Simulation summary

According to r²SCAN, a sheet of SnSe2 (+2.4% uniaxial strain in its plane, at right angles to a shortest lattice vector) has an ionisation energy of 6.38 eV.

At the PBE+D3(BJ) level, SnPtS4 (P2/m) shows a lowest Γ-point phonon frequency excluding acoustic modes (imaginary reported as negative) of 101.0 cm⁻¹.

At the LDA level, Y2MgP2Br2 (R3m, no. 160) shows an electron effective mass of 0.34 m0.

According to r²SCAN+D3(BJ), Mo4SSeTe6 (Pm, no. 6) (-0.5% uniaxial strain along [010]) has a longest center-to-vertex distance in the Mo coordination polyhedron of 2.722 Å and a strain averaged over the two transverse directions of 0.096 %.